ScPt6Zn (space group P4/mmm), Ag substituting for Zn, 1 in 4 / GGA-PBEsol / density of states within about 0.4 eV of the Fermi level 0.725 states/eV per atom
5H-CaAlSi, Sn_{Si} (site 3 of 3), 1 in 20 / HISS / density of states within about 0.4 eV of the Fermi level 0.235 states/eV per atom
SrGaBi (space group Pnma) / r2SCAN meta-GGA / density of states within about 0.4 eV of the Fermi level 0.163 states/eV per atom
Ti3TaRu3Co (space group P4mm), neutral Co-on-Ru antisite (next to 1 Co, 5 Ru and 8 Ti), 32-atom cell / GGA-PBEsol / density of states within about 0.4 eV of the Fermi level 0.653 states/eV per atom / spin polarisation near the Fermi level 12.95 % / net spin moment of the cell 6.999 μB / largest spin moment on one atom 1.251 μB
SrLaAg2Ge2 (space group P-3m1), neutral H_{i}, 24-atom cell / BEEF-vdW / density of states within about 0.4 eV of the Fermi level 0.493 states/eV per atom
HfPd3 (space group R-3m) / HSE06 hybrid DFT / density of states within about 0.4 eV of the Fermi level 0.172 states/eV per atom
Pd6AuIn8 (space group R-3), neutral Au_{Pd}, 30-atom cell / GGA-PBEsol / density of states within about 0.4 eV of the Fermi level 0.331 states/eV per atom
Ta2NbIn2S6 (space group C2) / GGA-PBEsol / density of states within about 0.4 eV of the Fermi level 0.263 states/eV per atom
Ca2Ir4CuGe3 (space group C222), Al_{Ge} (4-fold site), 1 in 9 / mBEEF / density of states within about 0.4 eV of the Fermi level 0.372 states/eV per atom
Ta7Ru6B8 (space group P6/m) / MS-B86bl / density of states within about 0.4 eV of the Fermi level 0.372 states/eV per atom
CaZn2 (space group P6_3/mmc) / r2SCAN+SOC / density of states within about 0.4 eV of the Fermi level 0.421 states/eV per atom
SrRhPF (space group P4/nmm), Ir_{Rh}, 1 in 8 / GGA-PBEsol / density of states within about 0.4 eV of the Fermi level 0.462 states/eV per atom
Mg3YCu8 (space group Cm), Ag_{Cu} (site 1 of 4), 1 in 24 / BEEF-vdW / density of states within about 0.4 eV of the Fermi level 0.457 states/eV per atom
MnGaGe (space group P4/nmm) / GGA-PBEsol / density of states within about 0.4 eV of the Fermi level 0.588 states/eV per atom / spin polarisation near the Fermi level -40.81 % / largest spin moment on one atom 1.749 μB; vs expt.: ordered moment 1.66 μB (Cu2Sb type, for Mn, M(I) site)
V4CuTe8 (space group F-43m) / MS-PBEl / density of states within about 0.4 eV of the Fermi level 0.447 states/eV per atom / spin polarisation near the Fermi level 29.02 % / largest spin moment on one atom 1.792 μB
ordered SrAl0.5In0.5 (space group Cm) / GGA-PBEsol / density of states within about 0.4 eV of the Fermi level 0.728 states/eV per atom